(11$\bar{2}$0) ferroelectric LiTaO$_{3}$ surface, film 5.1 angstroms in thickness
functional: RPBE
electron affinity: 2.3 eV

β-MoSi2 [P6222], (0001) surface, 6.6 Å film
functional: rev-vdW-DF2
remark: doubtful: it includes the strain energy of another functional's geometry
surface energy: 2.4 J/m2

Ti$_{3}$CN$_{2}$ [P$\bar{3}$m1], neutral Ti-site vacancy (VTi) (site 1 of 3), supercell of 48 atoms
functional: PBEsol
density of states within about 0.4 eV of the Fermi level: 0.296 states/eV per atom

(10$\bar{1}$1) ScInO$_{3}$ surface [R$\bar{3}$], film 13.2 angstroms in thickness
functional: r²SCAN
surface energy: 1.8 J/m2

PbTl$_{2}$GeTe$_{2}$ [R3m], nanosheet, 1-layer
functional: PBE+D3(BJ)
remark: doubtful
work function: 5.2 eV

(100) NiPtGeSi surface [Pmn2$_{1}$], film 5.3 angstroms in thickness
functional: PBE
remark: doubtful: it includes the strain energy of another functional's geometry
surface energy: 1.4 J/m2

(10$\bar{1}$0) In surface [P6$_{3}$/mmc], film 11.4 angstroms in thickness
functional: PW91
remark: doubtful: it includes the strain energy of another functional's geometry
surface energy: 0.3 J/m2
experiment: In (I4/mmm): mean surface energy = 0.63 J/m² (generally measured just below melting point)

WN [P6$_{3}$/mmc], neutral W-site vacancy (VW) (site 2 of 2), supercell of 32 atoms
functional: PBEsol
mean outward shift of the defect site's first shell of neighbours: -0.006 Å
largest shift of a host atom: 0.102 Å

Hf$_{2}$S$_{3}$Se [Cm], nanosheet, 1-layer
functional: PET-OMAD-S+D3(BJ) (machine-learned potential)
energy of formation: -1.5 eV/atom

Ta$_{2}$Se [P4/nmm]
functional: PBE+D3(BJ)
density of states within about 0.4 eV of the Fermi level: 0.530 states/eV per atom

stishovite (SiO$_{2}$) [P4$_{2}$/mnm], (110) surface plane, film 14.8 angstroms in thickness
functional: BKS (force field)
surface energy: 2.9 J/m2
experiment: SiO2 (amorphous): mean surface energy = 0.259 J/m² (296 K, surface enthalpy, dried precipitated silica gel, heat of solution calorimetry)

α-quartz GeO$_{2}$, Al substitutional on Ge (AlGe), x_Al = 11.1%
functional: LDA
net spin moment of the cell: 1 μB
largest spin moment on one atom: 0.136 μB